First-principles data

When La3Ni7Pd2 [R-3m] is calculated with DFT (r2SCAN), the ε_1 at 633 nm is 2.2 and the ε″(633 nm) is 25.
When Ag5AuF2 [I4/mmm, no. 139] is calculated with DFT (r2SCAN), the bulk modulus is 109 GPa.